1. isolated slab with 5 metal-atom layers built from bulk P21/c ZrO2 in the (-111) orientation, with 1 × (3 O → 2 N) substitution on each surface per 44 Å² cell: LDA on r²SCAN+rVV10 geometries (remark: not checked against measurements) surface energy (mean of both faces, relative to the crystal and free NH3 and H2O at 0 K) 3.19 J/m2, total energy referenced to the monoclinic (P21/c) bulk crystal and isolated NH3 and H2O at T = 0 K 882.9 meV per cation, reaction energy per 3 O replaced by 2 N in the bare film, consuming NH3 and releasing H2O (negative if favorable) 5.246 eV, abs. face-to-face vacuum-level offset 0.00 eV
2. nickel disilicide(1 1 1) surface (Fm-3m), outer planes as cut: Ni/Si/Si/Ni at depths of 0.0/0.8/2.4/3.1 Å: rev-vdW-DF2 (remark: not checked against measurements; in this method the crystal is unstable against its neighbouring phases) surface energy (at mid-range chemical potentials) 2.04 J/m2, surface energy (Si-poor limit) 2.05 J/m2, surface energy (Si-rich limit) 2.03 J/m2
3. Al3Ti (I4/mmm), (213) surface, outer planes as cut: Al/Al/Al/Ti at depths of 0.0/0.4/0.7/1.1 Å, axes: 3.8 × 3.8 × 8.6 Å: r²SCAN+rVV10//rev-vdW-DF2 (remark: not checked against measurements) surface energy (at mid-range chemical potentials) 1.93 J/m2
4. a free-standing (110) film of 14 cation layers cut from zinc blende (F-43m) ZnO, indexed on a 4.5 × 4.5 × 4.5 Å cell, bare: r²SCAN+rVV10 (remark: not checked against measurements) surface energy (mean of both faces) 1.34 J/m2, E_rel (ref. bulk WZ, P63mc) 191.5 meV per cation, energy of the crystal that it was cut from relative to the bulk wurtzite (P63mc) phase 17.1 meV per cation, abs. face-to-face vacuum-level offset 0.00 eV
5. unsupported 2-cation-layer HfO2 (001) slab cleaved from the tetragonal P42/nmc phase, 3.6 x 3.6 x 5.2 Å reference cell for hkl, uncovered surfaces, symmetry kept fixed: LDA on r²SCAN+rVV10 geometries (remark: not checked against measurements; keeps its phase only while its symmetry is held) surface energy (mean of both faces) 1.61 J/m2, energy with respect to the bulk monoclinic (P21/c) phase 1391.2 meV per cation, abs. face-to-face vacuum-level offset 0.00 eV
6. free-standing β-Ga2O3 (001) slab (C2/m phase) with 3 cation layers, Miller indices referred to a 12.2 × 3.0 × 5.8 Å cell, clean surface: HSE06 on r²SCAN+rVV10 geometries (remark: not checked against measurements; it may have no barrier to the lower form; only metastable) surface energy (mean of both faces) 1.52 J/m2, energy relative to the bulk β (C2/m) phase 591.2 meV per cation, abs. face-to-face vacuum-level offset 0.12 eV
7. substrate-free Hf0.5Zr0.5O2 film with a thickness of 8 cation layers, cut parallel to the (011) plane of the polar Pca21 crystal, polar axis c, Hf and Zr in alternate planes, in-plane lattice relaxed, with areas as cut, with 1 × (OH⁻ added on the positive face and H⁺ added on the negative face) per 37 Å² cell: r²SCAN on r²SCAN+rVV10 geometries (remark: not checked against measurements) surface energy (mean of both faces, relative to the crystal and free H2O at 0 K) 1.15 J/m2, relative energy ΔE taking the bulk m-phase (P21/c) and isolated H2O at 0 K as zero 389.6 meV per cation, total energy of the corresponding bulk phase relative to the bulk m-phase (P21/c) 54.6 meV per cation
8. VSi2 (P6222), (10-13) surface, outer planes as cut: Si/V2/Si/Si2 at depths of 0.0/0.3/0.7/1.0 Å: optB88-vdW//rev-vdW-DF2 (remark: not checked against measurements) surface energy (at mid-range chemical potentials) 2.64 J/m2
9. a free-standing (100) film of 6 cation layers cut from brookite (Pbca) TiO2, indexed on a 9.2 × 5.4 × 5.1 Å cell, with 1 × (O replaced by 2 Cl) on each face per 28 Å² cell: PBEsol on r²SCAN+rVV10 geometries (remark: not checked against measurements) surface energy (mean of both faces, relative to the crystal and free HCl and H2O at 0 K) 0.64 J/m2, total-energy change per oxygen atom of the bare film replaced by 2 Cl, with uptake of HCl and release of H2O (exothermic if negative) -0.639 eV, abs. face-to-face vacuum-level offset 0.00 eV
10. titanium(III) nitride (Fm-3m), (3 -1 1) surface plane, vicinal of (100), no reconstruction, 2nd-lowest-energy step termination at mid-range μ in PBEsol, lowest CN = 3 (Ti), N step excess of −0.5 atoms per period over bulk and terrace contributions: r²SCAN+rVV10 on rescaled PBEsol geometries (remark: not checked against measurements; run without spin, though a magnetic state lies lower) surface energy (chemical potentials midway between the pure elements' limits) 3.32 J/m2
11. Pd2Si (P-62m), (10-11) surface, outer planes as cut: Pd/Si/PdSi/Si at depths of 0.0/0.2/0.7/1.2 Å: rev-vdW-DF2 (remark: not checked against measurements) surface energy (at mid-range chemical potentials) 1.59 J/m2, surface energy (Si-poor limit) 1.77 J/m2, surface energy (Si-rich limit) 1.41 J/m2
12. free-standing (110) film of 8 cation layers cut from zinc blende (F-43m) AlN, Miller indices referred to a 4.4 × 4.4 × 4.4 Å cell, clean surface: r²SCAN on r²SCAN+rVV10 geometries (remark: not checked against measurements) surface energy (mean of both faces) 2.55 J/m2, E_rel (ref. bulk WZ, P63mc) 583.2 meV per cation, energy of the crystal that it was cut from relative to the bulk wurtzite (P63mc) phase 48.1 meV per cation, abs. face-to-face vacuum-level offset 0.00 eV
13. Rh2Si(1 0 2) surface (Pnma), outer planes as cut: Si/Rh/Rh/Rh at depths of 0.0/0.2/0.7/1.1 Å, axes: 5.5 × 3.9 × 7.4 Å: RPBE//rev-vdW-DF2 (remark: not checked against measurements) surface energy (at mid-range chemical potentials) 2.17 J/m2
14. unsupported ultrathin film of alpha-phase Al2O3 (corundum, R-3c) consisting of 2 cation layers parallel to (11-20), Miller indices referred to a 4.8 × 4.8 × 13.0 Å cell, clean surface: r²SCAN+rVV10 (remark: not checked against measurements; it may have no barrier to the lower form; only metastable) surface energy (mean of both faces) 2.40 J/m2, energy relative to the bulk α (corundum, R-3c) phase 1333.9 meV per cation, E − E_min (E_min: lowest energy found for this film) 273 meV per cation, abs. face-to-face vacuum-level offset 0.00 eV
15. WSi2 (I4/mmm), (110) surface, axes: 3.2 × 3.2 × 7.9 Å: rev-vdW-DF2 (remark: not checked against measurements) surface energy 2.53 J/m2
16. dinickel silicide(1 0 1) surface (Pnma), outer planes as cut: Ni/Ni/Si/Ni at depths of 0.0/0.9/1.1/1.4 Å, axes: 5.0 × 3.7 × 7.0 Å: rev-vdW-DF2 (remark: not checked against measurements) surface energy (at mid-range chemical potentials) 2.47 J/m2, surface energy (Si-poor limit) 2.36 J/m2, surface energy (Si-rich limit) 2.57 J/m2
17. freestanding SnO2 thin film with (110) surfaces and 5 cation layers derived from the orthorhombic α-PbO2-type structure (Pbcn), Miller indices referred to a 4.7 × 5.7 × 5.2 Å cell, clean surface: LDA on r²SCAN+rVV10 geometries (remark: not checked against measurements) surface energy (mean of both faces) 1.53 J/m2, excess energy over the rutile-type (P42/mnm) bulk crystal 408.2 meV per cation, energy of the parent bulk crystal relative to bulk rutile (P42/mnm) 36.8 meV per cation, abs. face-to-face vacuum-level offset 0.00 eV
18. hafnium monosilicide(1 0 1) surface (Pnma), outer planes as cut: Si/HfSi/Hf/Hf at depths of 0.0/0.4/1.5/1.9 Å, axes: 6.9 × 3.8 × 5.2 Å: RPBE//rev-vdW-DF2 (remark: not checked against measurements) surface energy 2.01 J/m2
19. NiSi (Pnma), (011) surface, outer planes as cut: Ni2/Si2/Si2/Ni2 at depths of 0.0/0.8/1.7/2.5 Å, axes: 5.2 × 3.4 × 5.6 Å: optB88-vdW//rev-vdW-DF2 (remark: not checked against measurements) surface energy 2.39 J/m2
20. tantalum trialuminide(1 0 1) surface (I4/mmm), outer planes as cut: Al/Ta/Al/Al at depths of 0.0/0.9/1.8/2.6 Å, axes: 3.8 × 3.8 × 8.6 Å: optB88-vdW//rev-vdW-DF2 (remark: not checked against measurements) surface energy (at mid-range chemical potentials) 2.37 J/m2